Calculated properties

PBE0-D3(BJ) run on gas-phase reaction Ir(thd)(chd) + NH3 → Ir(NH2)(chd) + Hthd, chd: 1,3-cyclohexadiene, thd: 2,2,6,6-tetramethyl-3,5-heptanedionato (remark: not checked against measurements) finished: reaction enthalpy at 298 K = 94.9 kJ/mol, reaction entropy at 298 K and 1 bar = 50 J/(mol K)